Calculated properties

At the HSE06 ΔSCF level, a Ge atom (bonded to 3 Si at 2.38 to 2.40 Å and 1 Ge at 2.43 Å; 3.8 Å from the defect's centre; 0.7 Å into the Si0.5Ge0.5 from the interface) at a Ge vacancy (charge 0; 3.5 Å into the Si0.5Ge0.5 from the interface) in a stack of pseudomorphic Si0.5Ge0.5/Si(001) (remark: atoms' shifts narrowly missed their lab check; one small model of the interface) shows a core-level Ge 2p binding-energy shift (relative to the same atom without the defect) of -0.10 eV.